Computed values

transition-state theory on optB88-vdW//r2SCAN+rVV10 gives the reaction Ru(C6H6)(chd) → Ru(C6H6)* + chd (Ru(C6H6)(chd) = (benzene)(1,3-cyclohexadiene)ruthenium) at a full inhibitor layer of acetylacetone (enol) (bound by Hacac + NH2* → C5H7O2* + NH3; 3.4 per nm²), less one molecule per cell, on a-Si$_{3}$N$_{4}$ with 4.3 NH$_{2}$/nm² and 4.3 NH/nm² (1.16 nm² supercell, gas pressure 10 Pa) (remark: not checked against measurements; from a constrained structure, not a true saddle; its edge-sharing tetrahedra may be unusually reactive; one patch of a glass that a learned potential made; the slab has a lower form; the true top may be higher; with estimated vibrations) a common logarithm of the forward reaction rate coefficient (per second, from the adsorbed state) at 250 °C of -18.7.
transition-state theory on rev-vdW-DF2//r2SCAN+rVV10 predicts that the reaction O-[C6H15Si]* + MoCl5 → O-MoCl4* + [C6H15Si]Cl at a full inhibitor layer of butyl(dimethylamino)dimethylsilane (bound by SiMe2(nBu)(NMe2) + H* → SiC6H15* + C2H7N; 2.1 per nm²) on amorphous SiO$_{2}$ film surface with an areal OH density of 4.1/nm² (1.45 nm² supercell, gas pressure 10 Pa) (remark: not checked against measurements; an unconfirmed saddle; one patch of a glass that a learned potential made; the slab has a lower form; with estimated vibrations) has a common logarithm of the forward reaction rate coefficient (per second, from the adsorbed state) at 400 °C of -5.4.
transition-state theory on optB88-vdW//r2SCAN+rVV10 gives the reaction Mo(MeCp)(CO)2(NO) → Mo(MeCp)(CO)2(NO)* (between the inhibitors; Mo(MeCp)(CO)2(NO) = dicarbonyl(methylcyclopentadienyl)(nitrosyl)molybdenum) at a full inhibitor layer of bis(dimethylamino)dimethylsilane (bound by SiMe2(NMe2)2 → SiC4H12N* + C2H6N*; 1.1 per nm²) on pristine TiN(100) (1.78 nm² supercell, gas pressure 10 Pa) (remark: not checked against measurements; from a constrained structure, not a true saddle; its electronic state is in doubt; the top may be a constrained point on the way into the layer; with estimated vibrations) a common logarithm of the forward reaction rate coefficient (per second, from the adsorbed state) at 250 °C of 2.5.
transition-state theory on HSE06-D3(BJ)//r2SCAN+rVV10 predicts that the reaction OH* + H2 → H* + H2O on wz-CoO(0001) with 5.7 bridging OH nm⁻², as a model of the native oxide on cobalt (1.40 nm² supercell, gas pressure 10 Pa) (remark: r2SCAN+rVV10 missed its lab check on barriers; with estimated vibrations) has a common logarithm of the forward reaction rate coefficient (per second, from the adsorbed state) at 250 °C of 7.6.
transition-state theory on rev-vdW-DF2//r2SCAN+rVV10 gives the reaction Ru(tmm)(CO)3 → Ru(tmm)(CO)2* + CO* (Ru(tmm)(CO)3 = tricarbonyl(trimethylenemethane)ruthenium) at a full inhibitor layer of 3-hexyne (bound by hexyne → C6H9* + ½ H2; 3.2 per nm²) on pristine Ru(0001) (1.57 nm² supercell, gas pressure 10 Pa) (remark: not checked against measurements; with estimated vibrations) a common logarithm of the forward reaction rate coefficient (per second, from the adsorbed state) at 250 °C of -6.3.
transition-state theory on rev-vdW-DF2//r2SCAN+rVV10 gives the reaction O-H* + MoO2Cl2 → O-MoO2Cl* + HCl at a full inhibitor layer of 1-octanethiol (bound by OctSH + OH* → C8H17S* + H2O; 4.5 per nm²), less one molecule per cell, on amorphous Al$_{2}$O$_{3}$ film surface with an areal OH density of 7.2/nm² (1.11 nm² supercell, gas pressure 10 Pa) (remark: not checked against measurements; one patch of a glass that a learned potential made; the slab has a lower form; with estimated vibrations) a common logarithm of the forward reaction rate coefficient (per second, from the adsorbed state) at 400 °C of 6.8.
transition-state theory on HSE06-D3(BJ)//r2SCAN+rVV10 gives the reaction O-H* + Ru(EtCp)2 → O-Ru(EtCp)* + EtCpH (Ru(EtCp)2 = bis(ethylcyclopentadienyl)ruthenium) at a full inhibitor layer of (dimethylamino)trimethylsilane (bound by SiMe3(NMe2) + H* → SiC3H9* + C2H7N; 3.4 per nm²), less one molecule per cell, on Si(100)-2×1 fully covered by H–Si–Si–OH dimers with the same orientation along the row (1.18 nm² supercell, gas pressure 10 Pa) (remark: not checked against measurements; a higher saddle may lie on the way; a spectator ligand has slipped on or left its metal; an unconfirmed saddle; with estimated vibrations) a common logarithm of the forward reaction rate coefficient (per second, from the adsorbed state) at 250 °C of -29.0.
transition-state theory on optB88-vdW//r2SCAN+rVV10 gives the reaction [C2H3O2]* + Ru(EtCp)2 → EtCp* + [C2H3O2]Ru(EtCp)* (Ru(EtCp)2 = bis(ethylcyclopentadienyl)ruthenium) at a full inhibitor layer of acetic acid (bound by AcOH + OH* → C2H3O2* + H2O; 6.7 per nm²), less one molecule per cell, on amorphous HfO2 with 6.7 OH per nm² (1.19 nm² cell, gas at 10 Pa) (remark: not checked against measurements; from a constrained structure, not a true saddle; one patch of a glass that a learned potential made; with estimated vibrations) a common logarithm of the forward reaction rate coefficient (per second, from the adsorbed state) at 250 °C of -29.5.